According to HSE, KLaO2 (R-3m, rhombohedral) has a net spin moment of 0.0 μB per atom.
According to r²SCAN+rVV10, ZnPdTeO6 (P42nm) has a density of 6.75 g/cc and a cohesive energy of 3.92 eV atom⁻¹.
According to r²SCAN+rVV10, stannite Cu2GeHgTe4 has a density of 6.71 g/cc, a decomposition energy ΔE_d (compound minus competing phases) of 1 meV per atom and a cohesive energy of 3.01 eV atom⁻¹. In experiments on it, the density is 6.783 g/cm³ (stannite, 300 K, X-ray).
According to r²SCAN+U, V3S4 (C2/m) has a density of 3.90 g/cc and a Fermi-level density of states of 0.04 per eV per atom.
At the AFQMC on cohesion (with the RPA's size correction) level, barium copper sulfur fluoride (P4/nmm, tetragonal) shows a cohesive energy from auxiliary-field quantum Monte Carlo of 4.608 eV atom⁻¹ and a fraction of the cohesive energy due to electron correlation of 34 %.
At the r²SCAN level, the (100) FeGaMn6N2 surface (Fm-3m, cubic) shows a surface energy γ of 1.3 J/m^2.
At the r²SCAN level, B2Ru2Sr (I4/mmm, tetragonal) shows a net spin moment of 0.0 μB per atom.
At the HSE level, Pt2SSe (P-4m2, tetragonal) shows a volume of 20 Å^3/atom.